Simulation summary

r2SCAN predicts that Pt on Cu's site in theta-CuAl2 (space group I4/mcm) (remark: not checked against measurements) has a relaxation volume of 5.7 Å³, a formation energy sensitivity to equibiaxial tensile strain in the (001) plane, ∂E_form/∂ε of -36 meV/% and a slope of defect formation energy vs. axial tensile strain, uniaxial stress in the [100] direction of -11 meV/%.
PBE0-D3(BJ)//ωB97X-D3(BJ) gives the gas-phase dissociative electron attachment e⁻ + Mo(tBu)Cl5 → Mo(tBu)Cl4⁻ + Cl (remark: not checked against measurements; the neutral has a lower form) a thermochemical threshold at 0 K of -2.16 eV.
LAK with a full core hole on r²SCAN geometries gives a hydroxyl's O at interstitial H (charge +1) in low-density a-InGaZnO4 model with ρ = 5.24 g·cm⁻³ (remark: such values missed their lab check; a learned potential made the glass; some sites aren't minima in HSE06; some sites include a lasting rearrangement of the glass) a first-moment (centroid) shift ΔE of the O K-edge absorption versus the same atom in the defect-free host, mean for the 3 sites coordinated to 1 In and 1 Ga of 1.04 eV and a first-moment (centroid) shift ΔE of the O K-edge absorption versus the same atom in the defect-free host, mean for the 3 sites coordinated to 1 In and 2 Zn of 0.67 eV.
r2SCAN gives Ca/Nb co-doped tetragonal HfO2 (P42/nmc) with 3.12% Ca and 6.25% Nb on the cation sites (stress-free, one quasi-random Hf29Nb2CaO64 cell) (remark: not checked against measurements; the tetragonal cell is distorted, and is tetragonal only on average) an orientationally averaged ε_∞ of 4.81.
transition-state theory on rev-vdW-DF2//r²SCAN+rVV10 gives the reaction H2(g) + CH3* → H* + CH4(g) (exchange with a surface group; the molecule's H atom bonds to the surface group's C atom, and the rest of the molecule stays on the surface) at a surface Ga atom on otherwise uncovered (11-20) surface of GaN (a neighbouring N bears H, 1.14 nm² cell) (remark: not checked against measurements) a lg(r/s⁻¹) per free surface site, gas → TS, 1 Torr, 700 °C of -2.6, a lg(r/s⁻¹) per free surface site, gas → TS, 1 Torr, 900 °C of -1.6 and a lg(r/s⁻¹) per free surface site, gas → TS, 1 Torr, 1100 °C of -0.9.
r2SCAN gives wurtzite-structure GaN with 50% of its cation sites occupied by Gd (stress-free, one quasi-random Ga24Gd24N48 cell, lowest unconstrained path found for polarization reversal in 48 formula units) (remark: not checked against measurements) a ΔE_sw (switching barrier) of 40.3 meV per formula unit.
r²SCAN+rVV10 predicts that initially bare α-quartz SiO2(0001), closed by siloxane bridges, after adsorbing 3.5 HF per nm² (1.44 nm² cell) (remark: a rebuilt layer, which a real surface needn't reach) has a no. of broken back bonds (whole cell) of 22.
optB88-vdW//rev-vdW-DF2 gives the surface reaction Ni(CH2CHCH2)(ads) + H(ads) → Ni(ads) + CH3CHCH2(ads) on NiAl(110), Al/Ni-terminated (remark: this method puts whole depositions too far uphill) a ΔE of reaction with adsorbates at infinite separation of 0.65 eV.
r²SCAN+rVV10 predicts that the etch step HCl(g) → Cl (on 1 Ga) + H (on 1 OH) (HCl splitting its H-Cl bond, starting over Ga and O) on hydroxylated β-Ga2O3(010), with 5.8 terminal OH and 5.8 bridging OH per nm² (1.37 nm² cell) has a zero-point vibrational energy (ZPVE) correction to the pre-reaction adsorption energy of 0.05 eV and a ZPE correction to the reaction energy (separated reactants → product) of 0.17 eV.
r²SCAN+rVV10 gives a 180° wall with an (010) wall plane in the polar o-phase (Pca2_1) of Hf0.929Ti0.071O2 (with the tetragonal pattern reversed and the polar layers in register, which is locally Pbca, one random arrangement of 168 sites) an a_single-domain of 5.221 Å, a lattice constant b (of a single domain) of 4.996 Å and a lattice parameter c of a single domain of 5.027 Å.
r²SCAN+rVV10//rev-vdW-DF2 gives the reaction Al(N(CH3)3)* → Al* + N(CH3)3* on Rh(111) precovered with 11.9 AlF per nm² (1.01 nm² cell) (remark: the same calculation in rev-vdW-DF2 missed its lab check on clean surfaces' barriers; the layer rearranges into a higher form than its reference, and a lower one may exist; the search may have missed a lower arrangement of the layer; only an estimate, as no saddle converged; the slab's lower magnetic state isn't used; it binds differently on the clean surface) a change in transition-state energy from the clean surface, with both energies relative to the gas of 2.56 eV.
rev-vdW-DF2//r²SCAN+rVV10 predicts that the reaction Ru(EtCp)2 → C14H17Ru* + H* (by C-H scission, and then H2O leaves to the gas; Ru(EtCp)2 = bis(ethylcyclopentadienyl)ruthenium) at a full inhibitor layer of (dimethylamino)trimethylsilane (bound by SiMe3(NMe2) + H* → SiC3H9* + C2H7N; 2.8 per nm²), less one molecule per cell, on Cu2O(100) with a bridging OH density of 5.6 nm⁻², as a model of the native oxide on Cu (1.43 nm² cell) (remark: not checked against measurements; from a constrained structure, not a true saddle; the highest top is that of the by-product's leaving; the true top may be higher) has an apparent barrier (transition state vs. separated reactants) of 1.08 eV, an energy barrier with respect to the adsorbed state of 1.80 eV and an energy of an earlier top, at which the bonds change (relative to the separated reactants) of 0.86 eV.
r2SCAN predicts that F on O's site next to a vacancy of La in hexagonal La2O3 (space group P-3m1) (charge -2, on the O site with 4 La at 2.37 to 2.45 Å) has a Q_O (Bader, single atom at r = 2.9 Å from the defect centre) of -1.42 e, a Q_O (Bader, single atom at r = 3.0 Å from the defect centre) of -1.42 e, an average partial charge from Bader analysis of 3 lanthanum atoms 3.1 Å away from the defect center of 2.11 e, an average partial charge from Bader analysis of 2 oxygen atoms 3.1 Å away from the defect center of -1.33 e, a Q_O (Bader, single atom at r = 3.2 Å from the defect centre) of -1.37 e and a Q_La (Bader, single atom at r = 3.5 Å from the defect centre) of 2.10 e.
r²SCAN+rVV10 gives a vacancy of S beside a vacancy of S in the same plane in free-standing monolayer SnS (puckered) (remark: one charge is never the lowest in HSE06 (negative U); an unsure charge correction; such values missed their lab check) a trap level E_t − E_v (+2/+1) of 0.54 eV, a trap depth E_c − E_t (+2/+1) of 1.33 eV and an ε(+2/+1) vs. vacuum of -4.42 eV.
r²SCAN+rVV10 gives the etch step (*Si)2(*SiI)SiI + I(g) → (*Si)2SiI2 + *SiI• (I• breaking the Si-Si dimer bond) on I-terminated Si(100)-(2×1), one I per dimer atom (1.18 nm² cell) (remark: this method missed its lab check on barriers; a higher saddle may lie on the way; a ligand bridges two atoms, which the equation doesn't show; includes the strain of a crowded layer; its electronic state is in doubt; semilocal DFT tends to lower or remove radicals' barriers; the saddle may be that of another motion) a reverse activation barrier, E_a,rev of 0.08 eV.
r²SCAN + T-matrix and Boltzmann transport gives tellurium substituting for carbon (Te_C) in 3C-silicon carbide (charge +2, no free-carrier scattering, 1e20 defects/cm³) (remark: this method missed its lab check on dopants that give free carriers; the defect's scattering is probably a little low) a mean inverse phonon lifetime at 2 THz from defect-induced force-constant changes alone of 0.073 ns⁻¹, a mean inverse phonon lifetime at 3 THz from defect-induced force-constant changes alone of 0.43 ns⁻¹, a mean inverse phonon lifetime at 4 THz from defect-induced force-constant changes alone of 1.7 ns⁻¹, a mean inverse phonon lifetime at 6 THz from defect-induced force-constant changes alone of 15 ns⁻¹, a mean inverse phonon lifetime at 8 THz from defect-induced force-constant changes alone of 160 ns⁻¹ and a mean inverse phonon lifetime at 12 THz from defect-induced force-constant changes alone of 90 ns⁻¹.
rev-vdW-DF2 gives BHBr* → BBr* + H* on Mo(110) a stretched B-H bond length in the TS geometry (bond breaking) of 1.72 Å, an absolute value of the transition-state imaginary frequency, frozen slab of 654 cm^-1, a Q_ads^TS (Bader, net) of -0.84 e and a zero-point energy correction to the forward activation energy of -0.08 eV.
HSE06 predicts that the phosphorus–hydrogen complex (P_Si–H_i) in β-silicon nitride (space group P63/m) (charge +1, spin 1/2, about C1 symmetry, nucleus: P with 4 N at 1.65 to 1.66 Å, part of the defect, 3.11 Å from the atom with the most spin) (remark: this charge is never the stable one; the isotropic part lacks core polarization) has a smallest-magnitude principal value of the ³¹P hyperfine tensor of 0.19 MHz, an intermediate-magnitude principal value of the ³¹P hyperfine tensor of 0.41 MHz and a largest-magnitude principal value of the ³¹P hyperfine tensor of 4.97 MHz.
HSE06 on r²SCAN+rVV10 geometries gives P42/nmc HfO2 containing 3.12 cation% Sn and non-compensating O vacancies on 3.12% of the O sublattice (stress-free, one quasi-random Hf31SnO62 cell) (remark: not checked against measurements) an energy of the highest filled state with respect to the polar Pca2_1 phase's, with the anions as the alignment reference of 0.38 eV and a ΔE_CBM vs polar Pca21 phase (anion alignment) of 0.48 eV.
HSE06 on r²SCAN+rVV10 geometries predicts that polar orthorhombic Hf0.5Zr0.5O2 with Ti substituting for 6.25% of the cations ((001) film at -3% biaxial strain, one quasi-random Hf15Zr15Ti2O64 cell, uniform polarization reversal with oxygen crossing the cation planes, through Pbcm) has a calculated bandgap (at the transition state) of 4.78 eV.
r2SCAN predicts that an O atom (bonded to 4 Zn; 3.49 Å from the defect) at an O vacancy (charge 0; the missing O was bonded to 4 Zn; nearest metals Zn at 1.5 Å, Zn at 1.8 Å, Zn at 2.0 Å, Zn at 2.4 Å and Zn at 3.2 Å) in amorphous In-Zn mixed oxide with a molar In-to-Zn ratio of 1:5 (remark: not checked against measurements; a learned potential made the glass; with the core hole its sign may differ) has an initial-state ΔBE(O 1s) vs. the O mean in the defect-free film of 0.06 eV and an initial-state contribution to the O 1s binding energy shift, referenced to the same atom with no defect present of -0.04 eV.
LAK with a full core hole on r²SCAN geometries predicts that an O atom (neighbours In at 2.16 Å (which has 6 O), In at 2.16 Å (6 O), In at 2.22 Å (5 O), In at 2.32 Å (4 O); 3.7 Å from the defect) at an O vacancy (charge 0; the missing O was bonded to 4 In; nearest metals In at 1.7 Å, In at 2.1 Å, In at 2.5 Å, In at 2.6 Å and Ga at 3.8 Å) in amorphous In-Ga oxide (In:Ga = 1:1) (1 eV broadening, energy scale calibrated to ZnO's measured peak) (remark: not checked against measurements; a learned potential made the glass; includes a lasting rearrangement of the glass) has an absolute height of the 1st of 3 peaks in the oxygen K-edge absorption spectrum of 1.07 Mb, a X-ray absorption cross-section σ at the 2nd of 3 O K-edge peaks of 0.84 Mb and an O K-edge absorption cross section at the 3rd of 3 peaks of 0.49 Mb.
optB88-vdW//rev-vdW-DF2 gives the reaction C2H5* → CH3* + CH2* on Ni(111) (remark: the same calculation in rev-vdW-DF2 missed its lab check) an activation energy from the adsorbed reactant of 0.97 eV.
PBEsol predicts that AgScGe (space group P-62m) (r2SCAN structure) has a ⟨v_F⟩ of 3.00 ×10⁵ m/s.